Calculated properties

alpha-CuGaO$_{2}$ | r2SCAN+rVV10 with independent particles and HSE06's gap | electronic permittivity by independent particles: 4.59 | spread of the onset of absorption between polarisations: 0.05 eV | limiting solar efficiency of a film 500 nm thick: 0.0 % | absorption coefficient at 589 nm: 0.00 per μm
monoclinic Si$_{2}$Cl$_{3}$F (Cm) | r2SCAN+rVV10 with independent particles and HSE06's gap | electronic permittivity by independent particles: 3.33 | spread of the onset of absorption between polarisations: 2.59 eV | limiting solar efficiency of a film 500 nm thick: 5.1 % | absorption coefficient at 589 nm: 0.00 per μm
rhombohedral Cs$_{3}$P$_{11}$ (R32) | r2SCAN with independent particles and HSE06's gap | electronic permittivity by independent particles: 5.18 | spread of the onset of absorption between polarisations: 0.07 eV | limiting solar efficiency of a film 500 nm thick: 9.1 % | absorption coefficient at 589 nm: 0.00 per μm
trigonal SbSI (P3m1), gap: own, wavelength: 589, thickness: 500 | r2SCAN+D4 with independent particles and r2SCAN+D4's gap | electronic permittivity by independent particles: 11.30; vs experimental value: SbSI (phase not stated): electronic permittivity = 10 (along c, 295 K)
tetragonal Zn$_{2}$SnGeAs$_{4}$ (I$\bar{4}$) | r2SCAN with independent particles and r2SCAN's gap | electronic permittivity by independent particles: 14.11 | spread of the onset of absorption between polarisations: 0.02 eV
Tl2Bi2MgTe5 (P3m1), gap: own, wavelength: 589, thickness: 500 | r2SCAN with independent particles and r2SCAN's gap | electronic permittivity by independent particles: 16.38
orthorhombic SrSnS$_{3}$ (Pnma) | an independent-particle absorption spectrum (r2SCAN, shifted to HSE06's gap) | electronic permittivity by independent particles: 6.89 | long-wave birefringence by independent particles: 0.124 | long-wave refractive index by independent particles: 2.62 | spread of the onset of absorption between polarisations: 0.33 eV | calculated height of the onset of absorption above the band gap: 0.38 eV
trigonal BaGaSiH (P3m1) | r2SCAN with independent particles and r2SCAN's gap | electronic permittivity by independent particles: 13.93 | spread of the onset of absorption between polarisations: 0.00 eV
NaBaCuO3 (Cmcm), gap: HSE06, wavelength: 675, thickness: 500 | r2SCAN+rVV10 with independent particles and HSE06's gap | electronic permittivity by independent particles: 5.84
monoclinic Li$_{5}$TiP$_{3}$ (C2/m) | an independent-particle absorption spectrum (r2SCAN+rVV10, shifted to HSE06's gap) | electronic permittivity by independent particles: 7.46 | long-wave birefringence by independent particles: 0.253 | long-wave refractive index by independent particles: 2.73 | spread of the onset of absorption between polarisations: 0.12 eV | calculated height of the onset of absorption above the band gap: 0.33 eV
orthorhombic NaCaTaSe$_{2}$S$_{2}$ (Pnma) | r2SCAN+rVV10 with independent particles and HSE06's gap | electronic permittivity by independent particles: 5.01 | Abbe number: 10.3 | spread of the onset of absorption between polarisations: 0.13 eV | limiting solar efficiency of a film 500 nm thick: 2.1 % | absorption coefficient at 589 nm: 0.00 per μm
rhombohedral Cd$_{2}$SI$_{2}$ (R$\bar{3}$m) | r2SCAN+rVV10 with independent particles and r2SCAN+rVV10's gap | electronic permittivity by independent particles: 6.43 | spread of the onset of absorption between polarisations: 0.00 eV
InGa2Al2Sb5 (R3m) | r2SCAN+rVV10 with independent particles and r2SCAN+rVV10's gap | electronic permittivity by independent particles: 13.62 | spread of the onset of absorption between polarisations: 0.03 eV
Ge2ICl3 (P21/m) | r2SCAN+rVV10 with independent particles and HSE06's gap | electronic permittivity by independent particles: 5.15 | Abbe number: 12.7 | spread of the onset of absorption between polarisations: 0.44 eV | limiting solar efficiency of a film 500 nm thick: 2.7 % | absorption coefficient at 589 nm: 0.00 per μm
orthorhombic TiO(SeO$_{4}$) (Pnma) | r2SCAN with independent particles and HSE06's gap | electronic permittivity by independent particles: 3.59 | Abbe number: 19.5 | spread of the onset of absorption between polarisations: 0.53 eV | absorption coefficient at 589 nm: 0.00 per μm
rhombohedral Sr$_{3}$SbAs (R$\bar{3}$) | r2SCAN with independent particles and r2SCAN's gap | electronic permittivity by independent particles: 7.22 | spread of the onset of absorption between polarisations: 0.19 eV
monoclinic Ca$_{2}$TiSnO$_{6}$ (P2$_{1}$/c) | r2SCAN with independent particles and G0W0's gap | electronic permittivity by independent particles: 4.08 | Abbe number: 30.1 | spread of the onset of absorption between polarisations: 0.69 eV | absorption coefficient at 230 nm: 17.29 per μm
rhombohedral Cs$_{3}$Au$_{3}$As$_{2}$ (R$\bar{3}$m) | r2SCAN+rVV10 with independent particles and r2SCAN+rVV10's gap | electronic permittivity by independent particles: 7.94 | spread of the onset of absorption between polarisations: 0.01 eV
orthorhombic Na$_{2}$CuGaP$_{2}$ (Pmmn) | r2SCAN+rVV10 with independent particles and HSE06's gap | electronic permittivity by independent particles: 9.84 | spread of the onset of absorption between polarisations: 1.23 eV | limiting solar efficiency of a film 500 nm thick: 24.8 % | absorption coefficient at 589 nm: 6.57 per μm
trigonal Cs$_{3}$Ge$_{2}$Br$_{9}$ (P3m1) | r2SCAN+rVV10 with independent particles and HSE06's gap | electronic permittivity by independent particles: 5.01 | spread of the onset of absorption between polarisations: 0.00 eV | limiting solar efficiency of a film 50 nm thick: 14.0 % | absorption coefficient at 589 nm: 5.86 per μm
tetragonal Pd$_{2}$SBr$_{2}$ (I4$_{1}$/amd) | an independent-particle absorption spectrum (r2SCAN+rVV10, shifted to HSE06's gap) | electronic permittivity by independent particles: 6.07 | spread of the onset of absorption between polarisations: 0.17 eV | calculated height of the onset of absorption above the band gap: 0.39 eV
rhombohedral Cs$_{3}$Au$_{3}$Sb$_{2}$ (R$\bar{3}$m) | r2SCAN+rVV10 with independent particles and r2SCAN+rVV10's gap | electronic permittivity by independent particles: 8.57 | spread of the onset of absorption between polarisations: 0.01 eV
tetragonal GaSbO$_{4}$ (I4$_{1}$md) | r2SCAN+rVV10 with independent particles and HSE06's gap | electronic permittivity by independent particles: 3.75 | Abbe number: 35.8 | spread of the onset of absorption between polarisations: 0.88 eV | limiting solar efficiency of a film 500 nm thick: 0.8 % | absorption coefficient at 589 nm: 0.00 per μm
α-Ga2O3 (R-3c) | r2SCAN with independent particles and HSE06's gap | electronic permittivity by independent particles: 3.68 | Abbe number: 48.8 | spread of the onset of absorption between polarisations: 0.05 eV | absorption coefficient at 589 nm: 0.00 per μm; vs experimental value: electronic permittivity = 3.69 (α, corundum)
monoclinic Cd$_{2}$Br$_{5}$(CN) (Cm) | r2SCAN+rVV10 with independent particles and HSE06's gap | electronic permittivity by independent particles: 3.71 | spread of the onset of absorption between polarisations: 2.40 eV | limiting solar efficiency of a film 500 nm thick: 3.2 % | absorption coefficient at 589 nm: 0.00 per μm
hexagonal LiMo$_{2}$Te$_{4}$F (P6$_{3}$/mmc) | r2SCAN+rVV10 with independent particles and HSE06's gap | electronic permittivity by independent particles: 12.12 | spread of the onset of absorption between polarisations: 0.44 eV | absorption coefficient at 589 nm: 35.23 per μm
hexagonal In$_{3}$Ta$_{3}$O$_{6}$(BO$_{3}$)$_{2}$ (P$\bar{6}$2m) | r2SCAN+rVV10 with independent particles and HSE06's gap | electronic permittivity by independent particles: 5.22 | spread of the onset of absorption between polarisations: 0.23 eV | limiting solar efficiency of a film 500 nm thick: 4.4 % | absorption coefficient at 589 nm: 0.00 per μm
orthorhombic AgMoO$_{2}$(AsO$_{4}$) (Pna2$_{1}$) | r2SCAN with independent particles and HSE06's gap | electronic permittivity by independent particles: 4.33 | Abbe number: 16.1 | spread of the onset of absorption between polarisations: 0.08 eV | absorption coefficient at 589 nm: 0.00 per μm
tetragonal Ba$_{3}$Ti$_{2}$O$_{7}$ (I4/mmm) | r2SCAN with independent particles and HSE06's gap | electronic permittivity by independent particles: 4.76 | Abbe number: 20.2 | spread of the onset of absorption between polarisations: 0.58 eV | absorption coefficient at 589 nm: 0.00 per μm
romarchite (SnO) | r2SCAN with independent particles and HSE06's gap | electronic permittivity by independent particles: 6.66 | spread of the onset of absorption between polarisations: 0.09 eV | limiting solar efficiency of a film 500 nm thick: 0.9 % | absorption coefficient at 589 nm: 0.00 per μm
Ba2OTe (P4/nmm) | r2SCAN+rVV10 with independent particles and HSE06's gap | electronic permittivity by independent particles: 4.87 | spread of the onset of absorption between polarisations: 0.85 eV | limiting solar efficiency of a film 500 nm thick: 6.0 % | absorption coefficient at 589 nm: 0.00 per μm
monoclinic AgNbMoO$_{6}$ (Cm) | r2SCAN with independent particles and HSE06's gap | electronic permittivity by independent particles: 5.32 | spread of the onset of absorption between polarisations: 0.63 eV | limiting solar efficiency of a film 500 nm thick: 12.0 % | absorption coefficient at 589 nm: 0.00 per μm